Simulation summary

Ca₂ZrS₄ [Imma] by r²SCAN => enthalpy of formation -2.07 eV/atom
KBePS₄ [I-4], (100) surface plane by r2SCAN+rVV10 => surface energy 0.20 J/m^2
SnSiS₃ [P2₁/c] by r2SCAN+rVV10 => enthalpy of formation -0.63 eV/atom
Ba2Rh3In [R-3m], (10-11) surface by r²SCAN => surface energy 0.69 J/m^2